We ran r2SCAN on HSE06 geometries on Zr on Al's site next to Zr on Al's site in wurtzite AlN in P63mc (charge +1, spin 1/2, about Cs symmetry, nucleus: Zr with 4 N at 2.04 to 2.09 Å, part of the defect and with the most spin, mean of 2 alike) and found that its site spin magnetisation (Voronoi-cell integration) is 0.293 electrons.
When In-As bond oxidation in an aqueous medium with Cl2 as the oxidizing agent (InAs represented by an In(OH)2(H2O)-AsH2 cluster) (3 further explicit waters, etchant at 1 mol/L, multistep oxidation) is calculated with ωB97M-V/SMD//B3LYP-D4 (remark: this method missed its lab check; no saddle was found, so a constrained structure stands in for it; in ωB97M-V/SMD it lies below a neighboring minimum, so is no barrier from that side; includes the metal's uptake of water; the metal may hold too few waters), the Gibbs energy of the first transition state relative to the separated reactants (In-Cl forms, As-Cl forms and Cl-Cl breaks, 25 °C) is 0.4 kJ/mol.
We ran LDA on polar orthorhombic (Pca21) Hf0.75Zr0.25O2 with Sc on 6.25% of the cation sites and compensating vacancies on 1.56% of the O sites (stress-free, one quasi-random Hf23Zr7Sc2O63 cell, lowest unconstrained path found for polarization reversal in 32 formula units) (remark: not checked against measurements) and found that its polarization switching barrier is 48.4 meV per formula unit.
When SiBr3Cl on (010)-oriented ScSi with a mixed Sc/Si terminating layer (crystal axes chosen so that c < a < b) is calculated with detailed balance with unit sticking on optB88-vdW//rev-vdW-DF2 (remark: the same calculation in rev-vdW-DF2 missed its lab check on binding energies), the log10(k_des/s⁻¹) at 200 °C is -19.8, the log10(k_des/s⁻¹) at 300 °C is -13.6 and the log10(k_des/s⁻¹) at 400 °C is -9.3.
We ran r2SCAN+rVV10 on a top Hf atom (originally bonded to 6 F) carrying 2 hfac (the surface has 2 F fewer) on HfF4(-111) (1.78 nm² cell) and found that its Bader net atomic charge (NAC) of Hf is 2.89 e, its sum of the Bader charges of the ligands is -1.32 e, its Δz of the Hf atom (positive outward) is 0.08 Å, its d_min(Hf–surface) is 2.13 Å and its number of bonds still linking the Hf atom to the surface is 4.
When Cd diffusion via vacancies in IrAl in Pm-3m, #221 (on Al's site, paired with a vacancy of Al) is calculated with r2SCAN (remark: not checked against measurements; the ideal crystal is unstable in this method; activation energies built on it missed their lab check), the 3D migration barrier is 2.36 eV and the highest saddle-point energy for solute jumps, relative to the most stable solute–vacancy pair is 2.36 eV.
When GaMe3 adsorbed on GaN(10-10), with one OH on each top Ga and one H on each top N (coverage 1.01 per nm², intact) is calculated with ωB97M-V//r2SCAN+rVV10 (remark: not checked against measurements), the energy of adsorption, negative when adsorption is favorable is -1.02 eV.
We ran transition-state theory on RPBE//r2SCAN+rVV10 on the reaction O-Y(MeCp)2* + H2O → O-Y(MeCp)(OH)* + MeCpH (co-reactant's ligand exchange; following O-H* + Y(MeCp)3 → O-Y(MeCp)2* + MeCpH; the grafted Y is bonded to one O and one OH of the surface) on α-cristobalite SiO2(101) with 4.9 single silanols per nm² (1.63 nm² cell) (remark: r2SCAN+rVV10 missed its lab check on barriers) and found that its log10(r/s⁻¹) per free site from the gas at 1 Torr and 200 °C is 2.1, its log10(r/s⁻¹) per free site from the gas at 1 Torr and 300 °C is 2.1, its log10(r/s⁻¹) per free site from the gas at 1 Torr and 400 °C is 2.2, its common logarithm of the rate coefficient in s⁻¹ for reaction from the adsorbed state at T = 100 °C is 2.6, its common logarithm of the rate coefficient in s⁻¹ for reaction from the adsorbed state at T = 200 °C is 4.6 and its common logarithm of the rate coefficient in s⁻¹ for reaction from the adsorbed state at T = 300 °C is 5.9.
We ran r2SCAN on r2SCAN+rVV10 geometries on the reaction Ge-Ge + CH3OH → Ge-OCH3 + H-Ge of one molecule with one Ge-Ge bond in vitreous GeSe (at one 2.52 Å bond picked for a low transition state and for a low product, with the attacked Ge bonded to 3 Se and 1 Ge, and the leaving Ge to 2 Se and 2 Ge at angles of 96°, 102° and 140° to the bond) (remark: not checked against measurements; a learned potential made the glass) and found that its ΔE(free molecule + empty glass → pre-reaction complex) is 0.37 eV.
We ran r2SCAN on O on Si's site in diamond cubic Si in Fd-3m (net spin 0 μB at charge 0 and 1 μB at charge -1) (remark: it has rearranged away from the named sites) and found that its generalized coordinate change ΔQ, charge states 0/-1 is 1.75 amu^½ Å and its max. atomic displacement, 0/-1 is 0.13 Å.
When O-site N with added H close to the a-Al2O3/a-InGaZn4O7 interface (2.2 Å into the amorphous InGaZn4O7 from interface 1) is calculated with HISS (remark: one site in one model; a metastable level in HSE06; the passivant doesn't stay bonded at the defect; includes a wider rearrangement of the stack; its depth differs with its charge; the same calculation in HSE06 missed its lab check), the ε(+3/+2) − E_VBM, a-InGaZn4O7 is 1.87 eV.
When an In atom (bonded to 5 O; 3.99 Å from the defect) at an O vacancy (charge 0; the missing O was bonded to 4 In; nearest metals In at 2.0 Å, In at 2.2 Å, In at 2.5 Å, In at 2.5 Å and In at 3.4 Å) in amorphous-phase In2O3 is calculated with LAK on r2SCAN geometries (remark: such values missed their lab check, which had only other elements; a learned potential made the glass; it may ionize in a larger cell), the quadrupole coupling constant C_Q of ¹¹⁵In is -247 MHz.
We ran r2SCAN on Ni at the coincidence interface of Mo(110) with N-terminated TiN(111) (one solute atom per 0.98 nm², matched at 14:13 surface cells, rotated by 0.8°, TiN strained by 0.2% and -2.7%) (remark: this method missed its lab check; an idealized interface, with no sites tried inside the TiN; the fracture surfaces are metastable) and found that its Δ(2γ_int) per solute atom in the Rice-Wang model, solute on the Mo fracture surface (negative = embrittling) is -0.56 eV and its areal change in interface separation energy caused by the solute, solute left on the Mo surface is -0.09 J/m².
When a surface O atom (bonded to 2 Al, and to Hf of the adsorbate; level with the adsorbate-free surface's top heavy atom; one of 3 alike) beside the adsorbed product of the step O-H* + (O)2HfCl2* → (O)3HfCl* + HCl (earlier: HfCl4 binds at O-H and loses Cl as HCl, then the grafted group loses Cl as HCl to another O-H) on hydroxyl-covered (0001) face of alpha-Al2O3 bearing 15.3 bridged OH groups per square nanometre (coverage 0.73 per nm²) is calculated with r2SCAN ΔSCF on r2SCAN+rVV10 geometries (remark: its lab check passed, but had no case like this; the product may have lower forms), the O 1s core-level shift with respect to the substrate line is 0.14 eV, the initial-state O 1s chemical shift referenced to the substrate signal is 0.20 eV and the screening component of the substrate-referenced oxygen 1s binding-energy shift is -0.06 eV.
We ran PBE0-D3(BJ) on the gas-phase reaction NbCp(CO)4 → Nb(CO)4 + Cp (remark: not checked against measurements) and found that its reaction entropy at 298 K and 1 bar is 212 J/(mol K).
We ran PBEsol on the fcc Cu Σ5(310)[001] symmetric tilt grain boundary with substitutional Ni (one Ni atom per 0.20 nm² of boundary, pulled along its normal at 0 K with the lateral lattice held, 40-site bicrystal 3.6 Å across at its narrowest with boundaries 12 Å apart) (remark: not checked against measurements; the boundary hardly binds this guest, so it's unlikely to reach this coverage; too small to tell from the scatter between runs) and found that its segregation-induced change in ideal GB tensile strength relative to the clean GB is 0.2 %.
When gaseous SiF3(hmds) (name: (bis(trimethylsilyl)amino)trifluorosilane) is calculated with ωB97M-V//ωB97X-D3(BJ), the ΔE_relax (cation, neutral geometry → cation geometry) is -0.55 eV.
When Rh(CH2CHCH2)(CO)2* on CO-precovered Rh(211), 7.5 CO nm⁻² (1.07 nm² cell) is calculated with rev-vdW-DF2 (remark: this method missed its lab check on clean surfaces; the layer rearranges into a higher form than its reference, and a lower one may exist), the Ead (negative = bound) is -2.68 eV.
We ran LC-ωPBE-D3(BJ)/SMD//B3LYP-D4 on the aqueous oxidation of the Si-Si bond of SiH(NH2)2-SiH3 (a cluster model of silicon-rich nitride) by peracetic acid (3 further explicit waters, etchant at 1 mol/L, multistep oxidation) (remark: this method missed its lab check) and found that its Gibbs free energy barrier at 25 °C (largest rise from the reactants or any preceding minimum) is 46.1 kJ mol⁻¹ and its log10 of the pseudo-first-order Eyring rate constant per bond in s⁻¹ at 25 °C and 1 mol/L etchant is 4.7.
When Ir on Al's site in Al7BN8 in Cm (an ordered alloy, on the 4b site with 4 N neighbours at a mean 1.90 Å) is calculated with DD-RSH-CAM (remark: a charge may not be stable), the most positive thermodynamically stable charge state is 4 e.
When a single C adatom on bare GaAs(110) is calculated with r2SCAN+rVV10, the distance to the closest Ga atom at the transition state for the easiest surface hop is 1.85 Å, the vertical distance above the clean surface's outermost atom at the saddle of the minimum-barrier hop is -0.50 Å, the net Bader charge at the saddle point of the lowest-energy hopping path is -0.88 e and the abs(μ_spin) on the adatom (Hirshfeld, easiest-hop saddle) is 0.04 Bohr magnetons.
When the aqueous species Ni(C6H18N4)(H2O)2²⁺ (octahedral, triplet, ligand bound by 4 amine N; ligand, in any protonation state: triethylenetetramine) is calculated with ωB97M-V/SMD//B3LYP-D4 with no outer waters, the E_HOMO is -9.063 eV, the E_LUMO (possibly a diffuse state) is 0.647 eV, the continuum solvation energy is -771.9 kJ mol⁻¹ and the μ (center-of-mass origin) is 4.17 D.
When the Si_Zr-Hf_Zr associate in monoclinic zirconium(IV) oxide in P2_1/c, #14 (charge -1, spin 1/2, about C1 symmetry, nucleus: O with 1 Si at 1.69 Å and 2 Zr at 2.15 Å, 1.69 Å from the atom with the most spin) is calculated with DD-PBE0 on HSE06 geometries, the ¹⁷O Fermi contact term is -30.6 MHz, the anisotropic part b of the ¹⁷O hyperfine interaction (A∥ = a_iso + 2b) is -8.12 MHz, the ¹⁷O CQ is 2.39 MHz and the site spin magnetisation (Voronoi-cell integration) is 0.048 electrons.
When a C atom (bonded to N and 3 C; one of 2 alike) of intact adsorbed W(NtBu)2(NMe2)2 on bare Ru(0001) surface (coverage 0.63 per nm²) is calculated with RPBE ΔSCF on r2SCAN+rVV10 geometries (remark: its lab check passed, but had no case like this; partly dissociated, with a bond stretched by over 18%; at best metastable, as a reacted form is lower), the EB(C 1s) (EF = 0, calibrated to one experimental line) is 285.67 eV.